1. 4H-SiC (P63mc), Cl on C's site next to vanadium (V, which isn't a vacancy) on Si's site, 4H polytype, charge +3, spin 1/2, on the quasi-cubic site of C and the quasi-cubic site of Si, about Cs symmetry, nucleus: Si with 4 C at 1.85 to 1.94 Å and 1 V at 2.62 Å, 2.62 Å from the atom with the most spin, mean of 2 alike: DD-PBE0 on HSE06 geometries (remark: the isotropic part lacks core polarization) isotropic hyperfine constant a(²⁹Si) -27.0 MHz, ²⁹Si anisotropic HFCC A_aniso (A∥ = A_iso + 2A_aniso) -1.04 MHz